Crystal, Case, Functional, Remark, Result
Si(110):H (1 H per top Si) + 0.8 HF/nm², "recoil ejection of SiHF from the surface, outward momentum normal to the surface imparted to the entire SiHF moiety, attached via 2 Si–Si bonds with its Si lying 1.45 Å beneath the topmost atom, 1.25 nm² simulation cell, 0 K", RPBE on r2SCAN geometries, the same calculation in r2SCAN missed its lab check on differences between elements' cohesive energies, frozen-atom removal energy (to take neutral SiHF far away with every atom frozen) 4.04 eV
"fluorinated monoclinic HfO2(-111), with 18.3 F per nm², then modified (O replaced by 2 F: 2.3 per nm²)", "recoil ejection of HfF4 from the surface, outward-normal kick to the whole HfF4 group incl. shared ligands, 3 Hf-F and 2 F-Hf bonds to the surface, Hf 1.52 Å below the highest atom, 1.31 nm² cell, 0 K", DFT-r2SCAN, not checked against measurements, frozen-atom removal energy (to take neutral HfF4 far away with every atom frozen) 10.63 eV